Simulation summary

Crystal	Symmetry	Method	E<sub>form</sub> [eV/atom]
ZrGeO4	I41/a	r2SCAN	-2.80
Ag<sub>3</sub>SF	P-1	r2SCAN+rVV10	-0.57
Ti11Mo5N15	P4mm	PBEsol	-1.47
Zr<sub>2</sub>NbC<sub>3</sub>	Immm	r2SCAN	-0.89
Sr<sub>4</sub>Bi<sub>3</sub>Mn<sub>7</sub>AlO<sub>24</sub>	R3	HSE06	-1.89
ordered Na0.75Li0.25DyCu6O8	Im-3	r2SCAN+U	-1.39
Yb<sub>4</sub>ZrN<sub>4</sub>	R-3m	r2SCAN	-1.60
CsCo<sub>3</sub>O<sub>6</sub>	P6<sub>3</sub>/mcm	r2SCAN	-1.38
K<sub>2</sub>PbS<sub>2</sub>	P31m	HSEsol	-0.89
Ba<sub>8</sub>Pd<sub>8</sub>O<sub>23</sub>	P-1	r2SCAN	-1.65
TaNi<sub>5</sub>Te<sub>2</sub>	I4/mmm	r2SCAN+rVV10	-0.19
Ba<sub>8</sub>Ru<sub>7</sub>O<sub>24</sub>	P3m1	r2SCAN	-2.06